We ran LAK on r2SCAN geometries on an In atom (bonded to 6 O; 3.85 Å from the defect) at an O vacancy holding one H (charge +1; as H on metal; the missing O was bonded to 1 In and 3 Zn; nearest metals Zn at 1.9 Å, Zn at 2.3 Å, In at 2.6 Å, Zn at 2.9 Å and Ga at 3.2 Å) in non-crystalline InGaZnO4 formed by cooling at 270 kelvin per picosecond (remark: such values missed their lab check, which had only other elements; a learned potential made the glass; includes a lasting rearrangement of the glass) and found that its ¹¹⁵In quadrupole coupling C_Q (eQV_zz/h) is 249 MHz.